Simulation summary

According to mBEEF, SbAsSe (#129) has a V/N of 23 Å³ per atom.

At the CHGNet 0.3.0 (machine-learned potential) level, VIn2AlO6 (R3) shows a V/N of 11 Å³ per atom.

At the DFT (PBEsol) level, intermetallic HfPdNiGa (#216) shows a V/N of 15 Å³ per atom.

At the rev-vdW-DF2 level, Mo2S2SeTe (P3m1) shows a V/N of 20 Å³ per atom.